Calculated properties

gas-phase reaction cyclo[CHCHCHCHCHCHCHCH] → cyclo[CCHCHCHCHCHCHCH] + H | r2SCAN+rVV10//PBE0-D3(BJ) | ΔH_r(T = 298 K) 365.2 kJ mol⁻¹
AlOF in amorphous form, reaction Al* + 3 F* + 2 Hhfac(g) → Al vacancy + AlF(hfac)2(g) + 2 HF(g) at a top Al atom (originally bonded to 4 F and 2 O), reconstructed surface, 1.39 nm² cell | rev-vdW-DF2//r2SCAN+rVV10 (remark: r2SCAN+rVV10 missed its lab check on which materials etch; one site of one small amorphous model) | overall reaction energy per atom removed 3.84 eV
substitutional Ag on the Ni site 0.7 Å below the Ni-terminated δ-Ni2Si(100) surface, unit cell with b < a < c, Ag leaves the site during geometry optimization | r2SCAN+rVV10 on rescaled rev-vdW-DF2 geometries (remark: the same calculation in rev-vdW-DF2 missed its lab check on pure metals; the clean slab may be magnetic) | substitution energy ΔE_sub (Ag source: solid Ag, Ni sink: bulk ferromagnetic Ni) 0.80 eV
bilayer of α-In2Se3-type Ga2S3 (fourfold side down) in AbBcA BaAcB stacking, anion positions in capital letters, lowest atomic plane first | r2SCAN+rVV10 | interlayer spacing d (between the facing atomic planes) 3.171 Å | frequency of the shearing vibration between rigid layers 15.7 cm⁻¹ | layer-breathing mode (LBM) frequency for rigid layers 28.6 cm⁻¹
gas-phase reaction Zr(iBu)4 → ZrH(iBu)3 + Me2C=CH2 | ωB97M(2)//PBE0-D3(BJ) (remark: not checked against measurements) | 298 K reaction enthalpy 100.8 kJ mol⁻¹
Si0.5Ge0.5(100)-(2×1), with one H on each dimer atom, surface Si atom (bonded to H and 2 Ge, and to F of the adsorbate; 0.1 Å above the adsorbate-free surface's top heavy atom) beside reacted XeF2 (split into Xe (with no bond to the surface), F (on Si) and F (on Ge)), coverage 0.82 per nm² | r2SCAN ΔSCF on r2SCAN+rVV10 geometries (remark: its lab check passed, but had no case like this; one random arrangement of the alloy; other products may be lower) | Si 2p3/2 binding energy (referenced to the vacuum level of the adsorbate-free surface, calibrated to one measured line) 105.34 eV | Si 2p3/2 binding energy shift relative to the substrate peak 1.38 eV | Si 2p3/2 CLS in the initial-state approximation, relative to the substrate peak 0.70 eV | final-state term of ΔE_B(Si 2p3/2) relative to the substrate peak 0.68 eV
gas-phase reaction CoCp2 + Si(OH)4 → Co(OSi(OH)3)Cp + CpH, second reactant: a molecular model of a silanol, in a model with no Si-H; surface modeled: silica | transition-state theory with Eckart tunneling on ωB97M-V//ωB97X-D3(BJ) (remark: not checked against measurements; needs a change of spin, so may be far slower) | log10 of the reaction probability per collision (100 °C, quartet path, high-pressure limit) -11.7 | log10 of the reaction probability per collision (200 °C, quartet path, high-pressure limit) -10.2 | log10 of the reaction probability per collision (300 °C, quartet path, high-pressure limit) -9.2 | log10 of the reaction probability per collision (400 °C, quartet path, high-pressure limit) -8.6
gaseous GaCl2(OMe2), name: dichloro(dimethyl ether)gallium | ωB97M-V//ωB97X-D3(BJ) (remark: not checked against measurements) | AIE 6.56 eV
inverse spinel zinc orthostannate (space group P4122), chlorine substituting for oxygen (Cl_O), at the 8d position surrounded by 3 Zn and 1 Sn atoms at 2.04 Å on average | DD-RSH-CAM | d_min(Cl–Zn), q = +1 2.37 Å | Cl dopant offset from the lattice site at q = +1 0.33 Å
GaN(0001) surface with 75% of the surface Ga sites terminated by NH2 and 25% by NH3, band of the antisymmetric N-H stretch of weakly hydrogen-bonded NH2 bonded to Ga (the higher in wavenumber of 2 such; 3 modes per cell), 1.0 nm² supercell | rev-vdW-DF2 (remark: the slab has an unscreened polarization field) | average bond length for the stretching mode 1.024 Å
WF6 adsorbed on Mo(110), with half a layer of O in threefold hollows (2×1), coverage 0.89 per nm², intact | rev-vdW-DF2 (remark: not checked against measurements) | adsorption energy E_ads (negative = exothermic) -0.42 eV
titanium monoboride (TiB) (space group Pnma), (011)-oriented single crystal, current in the (011) plane at 90° to [01-1], completely diffuse boundary scattering at the surfaces | r2SCAN + a Boltzmann size-effect model (remark: not checked against measurements; its bulk resistivity comes from a calculation that missed its lab check) | electrical resistivity as a 5 nm thin film at 295 K 47.8 μΩ-cm | electrical resistivity as a 10 nm thin film at 295 K 36.8 μΩ-cm | electrical resistivity as a 20 nm thin film at 295 K 31.0 μΩ-cm
an adatom of Au on the S face on free-standing monolayer WSSe (Janus 2H) | rev-vdW-DF2 (remark: not checked against measurements) | neutral-state formation energy with face-centred cubic gold as the reference phase 2.50 eV
gas-phase ion-pair formation e⁻ + SnMe(NH2) → Sn(NH2)⁺ + CH3⁻ + e⁻ | ωB97M-V//ωB97X-D3(BJ) (remark: not checked against measurements) | thermochemical reaction threshold ΔE(0 K) 9.00 eV
freestanding ZrO2 membrane with (001) faces and 4 cation layers, derived from the polar oIII polymorph (Pca2_1), P along [001], double-sided H2O adsorption (2 per face) with 1 H⁺ removed at P+ and re-adsorbed at P−, all per 27 Å² cell | HSE06 on r2SCAN+rVV10 geometries (remark: not checked against measurements; sensitive to the arrangement of H) | E_vac at the face with positive polarisation charge referenced to E_vac at the face with negative polarisation charge 0.47 eV
regular network O atom close to the interface of amorphous HfO2 on amorphous In2O3, 0.0 Å into the amorphous HfO2 from interface 1, total charge +1, reaction: O-H → H on another O, sought towards the channel's middle | HSE06 + transition-state theory with a kT/h prefactor (remark: one path at one site in one model; not checked against measurements) | decadic logarithm of the ZPVE-corrected rate constant of the reverse reaction in s⁻¹ at 125 °C 3.1 | decadic logarithm of the ZPVE-corrected rate constant of the reverse reaction in s⁻¹ at 400 °C 7.3